First-principles data

LiPSO₆ (No. 1) by DFT (r2SCAN) -> atomic volume 12.8 Å3/atom